Ti4FeSi in P4/mcc was studied in DFT-r2SCAN, where its electric field gradient (EFG) Vzz at silicon nuclei equals 3.76 ×10²¹ V/m² and its ηQ(Si) equals 0.00.
IrTl3Na3O8 in No. 166 was studied in DFT-r2SCAN, where its volume per atom equals 14 Å3/atom.
K2PdF5 in P4/mmm was studied in DFT-r2SCAN, where its largest spin magnetic moment in an atom-centered sphere equals 0.41 Bohr magnetons.
Al2Fr3H9 in No. 194 was studied in DFT-r2SCAN, where its Al 3p orbital occupancy per atom equals 2.1, its occupied Al 3p band centre relative to the VBM equals -2.66 eV, its H 1s orbital occupancy per atom equals 1.3 and its occupied H 1s band centre relative to the VBM equals -1.69 eV.
SnGa3Y2 in No. 25 was studied in DFT-r2SCAN, where its spectral width of the indefinite-permittivity range equals 0.00 eV and its avg. Im ε_inter for λ from 800 to 2500 nm equals 11.
Mg3Se2S in No. 9 was studied in r2SCAN+rVV10, where its bulk modulus divided by modulus of rigidity equals 2.96, its longitudinal sound velocity vL equals 5.17 km s⁻¹, its transverse speed of sound equals 2.49 km s⁻¹, its mean sound velocity vm equals 2.80 km s⁻¹, its TD equals 286 K and its amorphous limit of the lattice thermal conductivity equals 0.66 W/(m·K).
Within r2SCAN+rVV10, SrTi3Bi4 in Fmmm is found to have an imaginary dielectric function ε2 (interband only) at 3 eV of 14 and an imaginary dielectric function ε2 (interband only) at 5 eV of 10.
Bi3LaSr3 in No. 198 was studied in r2SCAN+rVV10, where its average Bader charge of Sr equals 1.36 e, its average Bader charge of La equals 1.49 e and its average Bader charge of Bi equals -1.85 e.
Al3Pt2NiZr2Hf in No. 38 was studied in DFT-r2SCAN, where its G equals 80.2 GPa, its modulus of elasticity equals 207 GPa, its Poisson ratio equals 0.29, its volumetric mass density equals 9.66 g/cm3, its modulus of hydrostatic compression equals 164 GPa and its elastic anisotropy index Aᵁ equals 0.56.
Within DFT-r2SCAN, Ti4Rb2H3F21 in No. 2 is found to have a volume per atom of 15 Å3/atom.
InRb2Cs3I6 in No. 12 was studied in r2SCAN+rVV10, where its closest In–I contact distance equals 3.54 Å, its closest Rb–I contact distance equals 3.64 Å and its closest Cs–I contact distance equals 3.79 Å.
Within DFT-r2SCAN, K3EuSi3O10H2 in No. 62 is found to have a first-order pressure coefficient of the electronic gap of 11.7 meV/GPa, a computed hydrostatic deformation potential of the gap (dE_g/dlnV) of -0.56 eV, a computed slope of the minimum direct gap vs. ln(V/V0) of -0.37 eV, a d ln M/d ln V of 0.05 and a modulus of hydrostatic compression of 47.8 GPa.
Zn2PdIr2MgY3 in No. 38 was studied in DFT-r2SCAN, where its G equals 35.0 GPa, its modulus of elasticity equals 94.5 GPa, its Poisson ratio equals 0.35, its volumetric mass density equals 8.60 g/cm3, its modulus of hydrostatic compression equals 104 GPa and its elastic anisotropy index Aᵁ equals 0.74.
GaBe2NaCl6 in No. 15 was studied in DFT-r2SCAN, where its density of states effective mass for electrons equals 4.4 m_0, its 300 K effective density of conduction-band states NC equals 2.3e+20 cm^-3, its gap to the next-higher conduction band equals 0.24 eV, its mh* equals 7.9 m_0, its DOS effective mass m*_DOS (holes) equals 12 m_0 and its effective DOS Nv (T = 300 K) equals 1e+21 cm^-3.
Within r2SCAN+rVV10, C14H15N3 in No. 9 is found to have a ΔHf of 0.0 eV atom⁻¹.
Hg3KRb2F12 in No. 12 was studied in DFT-r2SCAN, where its avg. Bader vol. (Rb) equals 27.2 Å³, its avg. Bader vol. (K) equals 19.3 Å³, its avg. Bader vol. (Hg) equals 17.1 Å³ and its avg. Bader vol. (F) equals 16.5 Å³.